First-principles data

| Compound | Space group | System | Functional | Remark | Highest zone-center phonon frequency [cm⁻¹] |
|---|---|---|---|---|---|
| Cd<sub>3</sub>Zn<sub>2</sub>Te<sub>5</sub> | No. 44 | - | Stillinger-Weber (force field) | without LO-TO splitting | 267 |
| TiCuAl<sub>5</sub> | No. 123 | - | HSE06 | without LO-TO splitting | 344 |
| RbLaAu<sub>2</sub>Br<sub>6</sub> | No. 146 | in the RbLaIn<sub>2</sub>Br<sub>6</sub> lattice | r2SCAN | without LO-TO splitting | 168 |
| Ca<sub>3</sub>GaO | No. 221 | (001)-plane biaxial strain: -1.6% | HSE06 | without LO-TO splitting | 323 |
| ZrMoS<sub>3</sub>Te | No. 156 | - | rVV10 | without LO-TO splitting | 347 |
| Cd4Mg2STe5 | P3m1 | - | PBEsol | without LO-TO splitting | 289 |
| NaLi<sub>2</sub>F<sub>3</sub> | No. 139 | - | HSE06 | without LO-TO splitting | 513 |
| CaY<sub>2</sub>InS | No. 123 | - | SevenNet-0 (machine-learned potential) | without LO-TO splitting | 366 |